Calculated properties

r2SCAN run on Nb2W3B2 [C2/m] finished: elastic tensor component C44 = 167 GPa, elastic tensor component C55 = 194 GPa, elastic tensor component C66 = 187 GPa, elastic tensor component C15 = -5.3 GPa, elastic tensor component C25 = -12.1 GPa, elastic tensor component C35 = 11.8 GPa
r2SCAN run on Sc2SiSe [R-3m] finished: average volume per atom = 20.6 Å^3/atom
r2SCAN+rVV10 run on BaAgSb [R3m] finished: 5p orbital population per Sb atom (occupied states) = 4.6, centre of gravity of the occupied Sb 5p states with respect to the top of the valence band = -2.20 eV
r2SCAN run on Zr2VZnN [P4/mmm] finished: V–N nearest-neighbor distance = 1.95 angstrom, Zr–N nearest-neighbor distance = 2.24 angstrom, Zr–Zn nearest-neighbor distance = 2.97 angstrom
HSE06 run on La(HSO4)3 [P63] finished: calculated Eg (direct) = 7.69 eV, calculated Eg (with SOC) = 7.59 eV
r2SCAN run on Ca2Pt2ZnSn3 [Cm] finished: Fermi-level density of states g(EF) in the presence of SOC = 0.30 per eV per atom
r2SCAN run on Mg15Sb [P-6m2] finished: plasma energy ħω_p = 4.55 eV, rms electron group velocity at EF = 7.00 ×10⁵ m/s, λ × ρ0 = 17.7 ×10⁻¹⁶ Ω m², lowest plasma frequency ωp = 4.39 eV, maximum plasma energy ħω_p = 4.85 eV, ρλ product along the best axis = 15.7 ×10⁻¹⁶ Ω m²
r2SCAN run on ordered Cu3Sn0.5Ge0.5 [P-6m2] finished: Bader volume averaged over Cu sites = 12.1 Å3, Bader volume averaged over Sn sites = 17.4 Å3, Bader volume averaged over Ge sites = 16.0 Å3